formula  system  functional  remark  result
amorphous mixed oxide of indium, gallium and zinc in the atomic proportions 3:2:1  In atom (bonded to 5 O; to 6 O without the defect; 2.56 Å from the defect) at an O vacancy (charge 0; the missing O was bonded to 3 In and 1 Ga; nearest metals Ga at 1.6 Å, In at 2.0 Å, In at 2.6 Å, In at 2.6 Å and In at 3.6 Å)  LAK on r2SCAN geometries  such values missed their lab check, which had only other elements; a learned potential made the glass  quadrupole coupling C_Q of ¹¹⁵In 206 MHz
amorphous mixed oxide of indium, gallium and zinc in the atomic proportions 3:1:1  In atom (bonded to 5 O at 2.09 to 2.17 Å) (the lower in coupling of 2 such), pristine structure from quench run 8  DFT (r2SCAN)  such values missed their lab check, which had only other elements; a learned potential made the glass  quadrupole coupling C_Q of ¹¹⁵In 138 MHz; field-gradient asymmetry η 0.60
amorphous In-Ga-Zn oxide (In:Ga:Zn = 2:1:2)  In atom (bonded to 5 O at 2.03 to 2.24 Å), defect-free, quenched sample 7  DFT (r2SCAN)  such values missed their lab check, which had only other elements; a learned potential made the glass  quadrupole coupling C_Q of ¹¹⁵In -304 MHz; field-gradient asymmetry η 0.08
amorphous In-Zn oxide (In:Zn = 5:1)  In atom (bonded to 6 O; 2.78 Å from the defect) at interstitial H (charge +1; as a hydroxyl; nearest metals In at 2.5 Å, In at 2.6 Å, In at 2.7 Å, In at 2.8 Å and In at 3.2 Å)  DFT (r2SCAN)  such values missed their lab check, which had only other elements; a learned potential made the glass  quadrupole coupling C_Q of ¹¹⁵In 133 MHz; field-gradient asymmetry η 0.12
amorphous mixed oxide of indium, gallium and zinc in the atomic proportions 5:1:3  In atom (bonded to 5 O; 3.61 Å from the defect) at an O vacancy with one H 2.5 Å away (charge -1; as H on metal; the missing O was bonded to 3 In and 1 Zn; the metals nearest to the vacant site are In at 1.6 Å, In at 1.8 Å, Zn at 2.7 Å, In at 2.7 Å and In at 3.3 Å)  DFT (r2SCAN)  such values missed their lab check, which had only other elements; a learned potential made the glass; metals trap two of the electrons, and in HSE06 such forms are almost never as stable as charge +1  quadrupole coupling C_Q of ¹¹⁵In 408 MHz; field-gradient asymmetry η 0.45
amorphous In2O3  In atom (bonded to 6 O at 2.06 to 2.31 Å), defect-free, quenched sample 5  HSE06 on r2SCAN geometries  such values missed their lab check, which had only other elements; a learned potential made the glass  quadrupole coupling C_Q of ¹¹⁵In 149 MHz
amorphous In-Ga oxide (In:Ga = 2:1)  In atom (bonded to 6 O at 2.09 to 2.34 Å), defect-free, quenched sample 5  HSE06 on r2SCAN geometries  such values missed their lab check, which had only other elements; a learned potential made the glass; the sign means little, as η is near 1  quadrupole coupling C_Q of ¹¹⁵In 181 MHz
amorphous mixed oxide of indium, gallium and zinc in the atomic proportions 1:3:6  In atom (bonded to 5 O; 3.73 Å from the defect) at an O vacancy (charge +2; the missing O was bonded to 3 In and 1 Zn; nearest metals Zn at 2.4 Å, In at 2.4 Å, In at 2.5 Å, In at 2.7 Å and In at 2.9 Å)  DFT (r2SCAN)  such values missed their lab check, which had only other elements; a learned potential made the glass; includes a lasting rearrangement of the glass  quadrupole coupling C_Q of ¹¹⁵In -178 MHz; field-gradient asymmetry η 0.83